When a surface Al atom (bonded to 9 Al, and to Zn of the adsorbate; 0.1 Å above the adsorbate-free surface's top heavy atom; one of 3 alike) beside reacted ZnEt2 (split into C2H5Zn (on Al) and C2H5 (on Al)) on pristine Al(111) (0.91 nm⁻² coverage) is calculated with r²SCAN+rVV10 (remark: other products may be lower), the shortest bond length Al-Al is 2.78 Å, the longest bond length Al-Al is 2.91 Å and the bond length Al-Zn (to the adsorbate) is 2.60 Å.